Calculated properties

Compound	Symmetry	System	Theory	Remark	Result
α-Si<sub>3</sub>N<sub>4</sub>	-	B<sub>Si</sub> defect (site 2 of 2), 1 out of 12	DFT-PBEsol	-	lattice constant a 7.731 Å; lattice constant c 5.569 Å; mean distance from the doped site to its 4 nearest neighbours 1.599 Å; change in volume per atom -2.820 %
RhPt<sub>2</sub>	-	thin (0001)-oriented layer, film thickness ~14 Å, {111}-oriented with respect to the parent cubic axes, Ir in place of the outermost Pt	DFT-PBEsol	-	density of states within about 0.2 eV of the Fermi level 1.651 states/eV per atom
TiO2	C2221	neutral Ti vacancy, 36-atom cell, O-rich	DFT-PBE	-	formation energy 5.64 eV
Al<sub>2</sub>GaF<sub>9</sub>	Cmmm, orthorhombic	-	DFT (r2SCAN)	doubtful	lattice constant c 3.661 Å
NbTiHfN<sub>3</sub>(110) slab	I4mm, tetragonal	6.6-Å-thick slab	DFT-PBE	doubtful: it includes the strain energy of another functional's geometry	surface energy 1.39 J/m2
ZrHfSe<sub>4</sub>(100) slab	I-4m2, tetragonal	7.9-Å-thick slab	LAK	doubtful: it includes the strain energy of another functional's geometry	surface energy 0.27 J/m2
Al3GaP3As	Cm	-	DFT-PBEsol	-	mean distance from Ga to its 4 nearest neighbours 2.376 Å; mean distance from Al to its 4 nearest neighbours 2.392 Å
AlGaNP	Pmm2, orthorhombic	neutral Vac<sub>Al</sub> defect, 32 atoms per supercell, pure elements as reference	DFT-PBEsol	doubtful: it includes the strain energy of another functional's geometry	formation energy 3.84 eV